Calculated properties

We ran transition-state theory on r2SCAN+rVV10 on MoF6 adsorbed on θ-TaN(0001) with every next-layer N site taken by NH (0.89 nm² cell) (remark: not checked against measurements; includes a rearrangement of the surface) and found that its Arrhenius activation energy of molecular desorption at 250 °C is 1.78 eV, its log10 of the prefactor of molecular desorption in s⁻¹ at 250 °C is 16.6, its log10(k_des/s⁻¹) for molecular desorption at 150 °C is -4.7, its log10(k_des/s⁻¹) for molecular desorption at 250 °C is -0.6, its log10(k_des/s⁻¹) for molecular desorption at 350 °C is 2.1 and its log10(k_des/s⁻¹) for molecular desorption at 450 °C is 4.1. When bis(ethylcyclopentadienyl)ruthenium adsorbed on a full inhibitor layer of 1-hexene (bound by BuCHCH2 → C6H11* + ½ H2; 4.4 per nm²), less one molecule per cell, on clean (0001) surface of ruthenium (1.57 nm² cell) is calculated with transition-state theory on rev-vdW-DF2//r2SCAN+rVV10 (remark: not checked against measurements; with estimated vibrations), the Arrhenius activation energy of molecular desorption at 250 °C is 0.77 eV, the log10(k_des/s⁻¹) for molecular desorption at 150 °C is 9.1, the log10(k_des/s⁻¹) for molecular desorption at 250 °C is 10.8 and the log10(k_des/s⁻¹) for molecular desorption at 350 °C is 12.0.